Computed values

InTi2 (Cmcm, #63) / r2SCAN (remark: without LO-TO splitting) / highest Γ-point phonon frequency: 271 1/cm
SSe5Sn5 (Cm, #8) / LDA / electronic density of states near the Fermi level (within about 0.4 eV): 0.399 states/eV per atom
BaSSrTe (R3m, #160) / HSE06 / ΘD (elastic): 227.6 K
LiNbRhTl (F-43m, #216) / optB88-vdW / heat of formation: -0.16 eV atom⁻¹
ErIrSi3 (I4mm, #107) / PBEsol+SOC / net spin moment: 0.48 μB/atom
Zn2Hg2SSe3 (P3m1), +1.6% biaxial strain in the (0001) plane / HSE06 / cell parameter a: 4.211 Å / cell parameter along the c axis: 13.51 Å / density: 6.412 g cm⁻³ / mean NN distance: 2.492 Å / minimum first-shell distance around S: 2.349 Å / longest S–neighbour distance in the first coordination sphere: 2.582 Å
PtS2Se2Ti (P-3m1, #164) / rev-vdW-DF2 / Hill-averaged shear modulus GH: 25.75 GPa / Hill Young's modulus EH: 64.51 GPa / C11: 129.9 GPa / C12: 40.08 GPa / C13: 22.38 GPa / C33: 38.18 GPa
BeMg3S4 (I-42m), on the lattice of BeCd3S4 / mTASK / orientationally averaged effective hole mass (harmonic average): 0.840 m0
Ge2PbSi5 (Pmm2, #25), at 2 GPa / r2SCAN / strong-absorption onset (α = 10 μm⁻¹): 1.937 eV / R at 589 nm: 43.02 % / refractive index at 193 nm: 0.936 / extinction coefficient κ (λ = 193 nm): 2.709
AlCaGaMg5 (C2/c, #15) / HSE06 / calculated VBM–CBM gap: 0.00 eV
NdPd2Sn2 (I4/mmm, #139), -1% uniaxial strain along [100] / PBEsol (remark: doubtful) / electronic density of states near the Fermi level (within about 0.2 eV): 2.078 states/eV per atom / electron spin polarization in an energy window around EF: 68.15 %
Ag4Ca5Pd (P4/mmm, #123), +0.5% uniaxial strain along [100] / r²SCAN+SOC / volume per atom: 24.3 Å^3/atom
Mo3Co3Ni2 (Pmm2) / AM05+SOC / net spin moment: 0.46 μB/atom
Co4Ge3SiV4 (P-43m, #215) / PBEsol / me*: 0.38 m0
SSeTe2Zn4 (Cm, #8) / HSE06 / calculated VBM–CBM gap: 1.92 eV
HfNiSi2V2 (R-3m, #166) / SevenNet-l3i5 (machine-learned potential) (remark: doubtful: it relaxed to a cell whose proportions differ from the given one's by over 8%) / volume per atom: 16.0 Å^3/atom
AsP3Si2Zn2 (C2, #5) / PBEsol (remark: doubtful) / me*: 0.34 m0
C20H14N4 (P-1) / rVV10 (remark: doubtful: the cell isn't fully relaxed) / orientationally averaged effective hole mass (harmonic average): 2.198 m0
AlIn2P3 (I4/mmm, #139), on the lattice of In2AlAs3 / HSE06 / calculated VBM–CBM gap: 0.00 eV
CsRhS2 (R-3m, #166) / PET-OMat-S (machine-learned potential) / C44: 29.02 GPa / Poisson's ratio (Voigt–Reuss–Hill average): 0.276 / polycrystalline longitudinal sound velocity: 4.319 km/s / speed of sound (shear waves, polycrystal): 2.404 km/s / ΘD (elastic): 281.1 K
Cs3K3Sb2 (R-3m, #166) / PBEsol / heat of formation: -0.25 eV atom⁻¹
LiRhTlV (F-43m, #216), on the lattice of LiTaRhTl / sX-LDA / calculated minimum direct band gap: 0.625 eV
CrRh (Amm2) / HSE06 / calculated VBM–CBM gap: 0.00 eV
F2I2Ru (Cmmm, #65) / r²SCAN+rVV10 (remark: not the ground state; doubtful: it relaxed to a cell whose proportions differ from the given one's by over 8%) / bulk modulus: 20 GPa